First-principles data

Compound; Space group; Case; Theory; Result
Ga₃Nb₃Sb₅O₁₇; P-1; no spin; r2SCAN+rVV10; "density 6.14 g/cm³; cohesive energy 5.34 eV/atom; states at Fermi level 0.021 per eV per atom"
Co₂MnSiO₆; P2/c; -; r2SCAN+U; volume 12 Å³ per atom
Al₂SiO₅; P4₂/mnm; -; r²SCAN; net magnetic moment 0.0 μB per atom
Cs₄SiTe₄; P-43m; (431) facet; r2SCAN+rVV10; surface energy 0.2 J/m²
Th8SbAs3O4N4; P3m1; -; r2SCAN+rVV10; formation energy -2.5 eV per atom
hexagonal copper(I) phosphide; -; (10-10) facet; r2SCAN+rVV10; surface energy 1.1 J/m²
CoGaSb₂; Cmce; -; r2SCAN+rVV10; net magnetic moment 0.0 μB per atom
RbAg₂F₄; Fddd; -; r²SCAN; "density 5.09 g/cm³; energy above competing phases 75 meV/atom; cohesive energy 3.14 eV/atom; states at Fermi level 0.18 per eV per atom"
Ba2ZnMoO6; R-3m; -; DD-r2SCANH with spin-orbit coupling; excess of the least direct gap over the band gap by DD-r2SCANH 0.04 eV
FeIr₃; I4/mmm; (111) facet; r²SCAN; surface energy 2.7 J/m²
Ca4AuSb3; P-31m; -; r²SCAN; net magnetic moment 0.0 μB per atom
CaCdSe₂; P3m1; -; r²SCAN; "density 4.65 g/cm³; energy above competing phases 61 meV/atom; cohesive energy 3.54 eV/atom; states at Fermi level 0.12 per eV per atom"